Ti4Fe3Ir (space group P4/mmm) by LDA => net magnetization 0.03 μB per atom
orthorhombic CoNiPt$_{2}$ (space group Pmmm, #47), periodic 2/2 multilayer by PBEsol => formation energy from the elements -0.09 eV/atom